Simulation summary

r2SCAN ΔSCF on r2SCAN+rVV10 geometries run on hydroxylated wz-ZnO(0001) (5.6 μ-OH nm⁻²), Zn atom (in C2H5OZn; bonded to O, and to 2 O of the surface) of the adsorbed product of the step O-ZnEt* + H2O2 → O-Zn(OEt)* + H2O (earlier: ZnEt2 binds at O-H and loses Et as C2H6), θ = 0.92 nm⁻² (remark: its lab check passed, but had no case like this; the slab has an unscreened polarization field; the product may have lower forms) finished: final-state (screening) part of the Zn 2p3/2 shift (relative to the substrate's own line) = 0.16 eV